Ca1 O9 Pb2 Zr3 (P4mm, no. 99) (biaxially strained by -1.5% in the (001) plane) was studied in vdW-DF-cx, where its calculated minimum direct band gap equals 3.248 eV.

Within PET-OMAD-S (machine-learned potential), Ge1 N4 Si2 (P2₁/m, no. 11) (at 10 GPa) is found to have a mean atomic volume of 10.6 Å³/atom.

Within DFT-HSE06, ScAl2BN4 (P3m1) is found to have a calculated minimum direct band gap of 3.594 eV.

Ag1 Cu3 Ti2 (P3m1, no. 156) was studied in DFT-PBEsol, where its N(E) within ~0.2 eV of E_F equals 0.822 states/eV per atom.